DFT results

| crystal | system | functional | remark | result |
|---|---|---|---|---|
| silicon-rich amorphous SiN:H containing 13 at.% hydrogen (modeled as Si52N56H16) | reaction Si-N + HCl → Si-Cl + H-N of one molecule with one Si-N bond, at one 1.76 Å bond picked for a low product, with the attacked Si bonded to 1 H, 2 N and 1 Si, and the leaving N to 3 Si at angles of 119° and 125° to the bond | transition-state theory on r2SCAN+rVV10 | not checked against measurements; the glass is a bond-switching model; the highest of 2 saddles; leaves out any barrier to the bond's final parting; a higher saddle may lie on the way; no tunnelling or back reaction | log10 of the prefactor in s⁻¹ (including the zero-point term, 900 °C) 11.2 |
| HfSiO4 glass | reaction Si-O + HBr → Si-Br + H-O of one molecule with one Si-O bond, one site selected for a low-lying transition state and product, d(Si–O) = 1.6 Å, ∠Si–O–Si = 130°, attacked Si with 4 O neighbors, leaving O with 2 Si | transition-state theory on r2SCAN+rVV10 | not checked against measurements; a learned potential made the glass; other bonds change too; the highest of 2 saddles; includes the molecule's move from another atom, where it may react more easily; the attacked bond doesn't fully break; a higher saddle may lie on the way; no tunnelling or back reaction | log10 of the prefactor in s⁻¹ (including the zero-point term, 25 °C) 13.1; log10 of the prefactor in s⁻¹ (including the zero-point term, 400 °C) 12.9; log10 of the prefactor in s⁻¹ (including the zero-point term, 900 °C) 12.8 |